First-principles data

Calculations on a (10-10)-oriented surface of Sc2Zn2O5 in No. 164 (11.0 Å thick film) with r2SCAN+D3(BJ)-ATM yield a specific surface energy of 1.50 J/m2. With r2SCAN, we obtain for a (11-20)-oriented surface of Y2TeS in No. 194 (4.0 Å thick film) a specific surface energy of 0.82 J/m2. With WC, we obtain for a (101)-oriented surface of TiTa in No. 123 (10.3 Å thick film) (remark: doubtful: it includes the strain energy of another functional's geometry) a specific surface energy of 2.58 J/m2. Calculations on the (110) surface of PdAuIn2 in Fm-3m (9.4 Å film) with HSE06 (remark: doubtful: it includes the strain energy of another functional's geometry) yield a specific surface energy of 0.58 J/m2.